InGaZnO4 (amorphous, low density, 5.53 g/cm³), O atom (bonded to 1 In and 3 Zn; 2.94 Å from the defect) at an O vacancy holding two H (charge 0; as two H on metals; the missing O was bonded to 1 In, 1 Ga and 1 Zn; nearest metals Zn at 2.6 Å, In at 2.6 Å, Ga at 2.7 Å, Zn at 2.9 Å and Zn at 3.2 Å) by r2SCAN meta-GGA (remark: not checked against measurements; a learned potential made the glass; with the core hole its sign may differ) -> initial-state chemical shift of the O 1s binding energy from its mean in the defect-free film 0.47 eV, O 1s binding energy shift without final-state effects, relative to the same atom in the absence of the defect 0.52 eV
In-Ga-O in the amorphous phase (In:Ga at. ratio 1:1), O atom (bonded to 2 In and 1 Ga; 3.63 Å from the defect) at an O vacancy holding one H (charge +1; as H on metal; the missing O was bonded to 2 In and 1 Ga; nearest metals Ga at 1.7 Å, In at 2.1 Å, In at 2.8 Å, Ga at 3.1 Å and Ga at 3.2 Å) by r2SCAN meta-GGA (remark: not checked against measurements; a learned potential made the glass; without the cell's charged background, about 0.2 eV higher per unit of positive charge; with the core hole its sign may differ) -> initial-state chemical shift of the O 1s binding energy from its mean in the defect-free film 0.41 eV, O 1s binding energy shift without final-state effects, relative to the same atom in the absence of the defect 0.15 eV
amorphous Ga2O3, O atom (bonded to 3 Ga; 2.97 Å from the defect) at interstitial H (charge -1; as a hydroxyl; nearest metals Ga at 2.4 Å, Ga at 2.4 Å, Ga at 2.8 Å, Ga at 3.0 Å and Ga at 3.3 Å) by r2SCAN meta-GGA (remark: not checked against measurements; a learned potential made the glass; metals trap two of the electrons, and in HSE06 such forms are almost never as stable as charge +1; includes a lasting rearrangement of the glass; without the cell's charged background, about 0.2 eV higher per unit of positive charge; with the core hole its sign may differ) -> initial-state chemical shift of the O 1s binding energy from its mean in the defect-free film -0.40 eV, O 1s binding energy shift without final-state effects, relative to the same atom in the absence of the defect -0.42 eV
amorphous In2O3, O atom (bonded to 5 In; 2.94 Å from the defect) at an O vacancy holding one H (charge +1; as H on metal; the missing O was bonded to 3 In; nearest metals In at 1.9 Å, In at 2.0 Å, In at 2.9 Å, In at 3.6 Å and In at 3.7 Å) by r2SCAN meta-GGA (remark: not checked against measurements; a learned potential made the glass; without the cell's charged background, about 0.2 eV higher per unit of positive charge; with the core hole its sign may differ) -> initial-state chemical shift of the O 1s binding energy from its mean in the defect-free film 0.33 eV, O 1s binding energy shift without final-state effects, relative to the same atom in the absence of the defect 0.06 eV
amorphous In-Ga-Zn oxide (In:Ga:Zn = 10:1:1), O atom (bonded to 3 In; 2.93 Å from the defect) at an O vacancy holding one H (charge +1; as H on metal; the missing O was bonded to 3 In and 1 Zn; nearest metals In at 2.1 Å, In at 2.2 Å, Zn at 2.4 Å, In at 2.8 Å and In at 3.4 Å) by r2SCAN meta-GGA (remark: not checked against measurements; a learned potential made the glass; without the cell's charged background, about 0.2 eV higher per unit of positive charge; with the core hole its sign may differ) -> initial-state chemical shift of the O 1s binding energy from its mean in the defect-free film -0.06 eV, O 1s binding energy shift without final-state effects, relative to the same atom in the absence of the defect -0.06 eV
amorphous indium gallium zinc oxide with an atomic ratio of In:Ga:Zn = 3:1:2, O atom (bonded to 2 In and 2 Zn; 3.01 Å from the defect) at an O vacancy holding one H (charge -1; as H on metal; the missing O was bonded to 2 In, 1 Ga and 1 Zn; nearest metals Ga at 1.9 Å, Zn at 1.9 Å, In at 2.1 Å, In at 2.3 Å and In at 3.7 Å) by r2SCAN meta-GGA (remark: not checked against measurements; a learned potential made the glass; metals trap two of the electrons, and in HSE06 such forms are almost never as stable as charge +1; without the cell's charged background, about 0.2 eV higher per unit of positive charge; with the core hole its sign may differ) -> initial-state chemical shift of the O 1s binding energy from its mean in the defect-free film 0.00 eV, O 1s binding energy shift without final-state effects, relative to the same atom in the absence of the defect 0.05 eV
amorphous In-Ga-Zn oxide (In:Ga:Zn = 2:1:1), O atom (bonded to 2 Ga and 2 Zn; 2.72 Å from the defect) at an O vacancy holding two H (charge +2; as one H on metal and a hydroxyl; the missing O was bonded to 1 In, 1 Ga and 2 Zn; nearest metals In at 1.8 Å, Zn at 2.0 Å, Zn at 2.2 Å, Ga at 2.4 Å and Zn at 3.6 Å) by r2SCAN meta-GGA (remark: not checked against measurements; a learned potential made the glass; without the cell's charged background, about 0.2 eV higher per unit of positive charge; with the core hole its sign may differ) -> initial-state chemical shift of the O 1s binding energy from its mean in the defect-free film 0.97 eV, O 1s binding energy shift without final-state effects, relative to the same atom in the absence of the defect 0.56 eV